First-principles data

When Al on Ge's site next to interstitial F in diamond-cubic Ge (space group Fd-3m) (in its lowest form at each charge) is calculated with DD-r²SCAN, the lowest principal value of the elastic dipole (positive if it expands the crystal) (charge 0) is 5.4 eV, the middle principal value of the elastic dipole (positive if it expands the crystal) (charge 0) is 5.5 eV and the highest principal value of the elastic dipole (positive if it expands the crystal) (charge 0) is 13.9 eV.
We ran HSE on V_O + H near the interface of a-Al2O3 on a-In3GaZn2O8 (1.3 Å into the amorphous Al2O3 from interface 1) (remark: one site in one model; the defect moves or rebonds away from this site; a lower state of another sort isn't counted; a lower structure may be missing; the passivant doesn't stay bonded at the defect; includes a wider rearrangement of the stack; not checked against measurements) and found that its passivation reaction energy (negative if exothermic) exchanging atoms with H2 molecules (Fermi level at mid-gap of amorphous In3GaZn2O8) is -2.16 eV.
We ran GGA-PBEsol on Ti_3 cluster on β-Si3N4(10-10) with 4.5 NH2 and 4.5 NH groups per nm² (lowest form found, unreacted with the surface) (remark: the same calculation in r2SCAN+rVV10 missed its lab check; may include a change of the surface itself; rests on an intact structure that is metastable against reacting with the surface; a cluster reacted with the surface in this method; the flat form isn't level) and found that its binding energy per atom against isolated adatoms (positive if bound) is 1.67 eV, its energy to detach one atom as an isolated adatom is 2.43 eV, its energy per atom relative to the bulk metal is 2.32 eV and its binding energy per atom against free atoms (positive if bound) is 3.50 eV.
We ran RPBE on rescaled rev-vdW-DF2 geometries on subsurface interstitial F under the Si-terminated NiSi2(111) surface (the most weakly bound atom of an adsorbed layer of 9.8 F atoms/nm² (5 per cell), with the others left on the surface, most stable site 2.58 to 5.16 Å deep) (remark: the same calculation in rev-vdW-DF2 missed its lab check on pure metals; reference state: metastable, as a structure with another adatom moved lies lower) and found that its energy relative to F on the surface is 3.66 eV.
We ran GGA-PBEsol on a single tungsten adatom on Ta(110) whose surface layer is a quarter Ni (remark: the same calculation in r2SCAN+rVV10 missed its lab check on metal adatoms; the added element's arrangement is assumed; one such structure, met by chance) and found that its adsorption energy from the free atom, once it has entered or rearranged the surface is -8.648 eV.
We ran r²SCAN+rVV10 on rearranged OH-terminated amorphous Ta2O5 after adsorption of 1.6 HCl/nm² (1.27 nm² cell) (remark: one patch of a glass that a learned potential made; the starting surface has a lower form) and found that its mean Bader charge before the modification (surface O bonded to 1 H of the added atoms) is -1.20 e, its mean Bader charge after the modification (surface O bonded to 1 H of the added atoms) is -1.24 e, its mean length of the intact back bonds to Ta before the modification (surface O bonded to 1 H of the added atoms) is 1.948 Å and its mean length of the intact back bonds to Ta after the modification (surface O bonded to 1 H of the added atoms) is 2.099 Å.
When vacancy-assisted Ta migration in RhAl (space group Pm-3m, no. 221) (on Rh's site, paired with a vacancy of Rh) is calculated with r²SCAN (remark: not checked against measurements), the solute-vacancy binding energy (positive if they attract) is 0.16 eV.
When a Ga atom (bonded to 5 O; to 6 O without the defect; 2.43 Å from the defect) at an O vacancy with two H 2.7 and 4.2 Å away (charge +2; as one H on metal and a hydroxyl; the missing O was bonded to 3 Ga; the metals nearest to the vacant site are Ga at 2.0 Å, Ga at 2.1 Å, Ga at 2.4 Å, Ga at 2.8 Å and Ga at 3.4 Å) in amorphous Ga-Zn oxide (Ga:Zn = 5:1) is calculated with LAK on r²SCAN geometries (remark: such values missed their lab check; a learned potential made the glass), the quadrupole coupling C_Q of ⁷¹Ga is 9.8 MHz.